Calculated properties

- AgCrO2 (R-3m), on the lattice of NaCrO2: MACE-MPA-0 (machine-learned potential) frequency of the lowest Γ-point optical mode (negative values denote imaginary frequencies) -30.33 cm⁻¹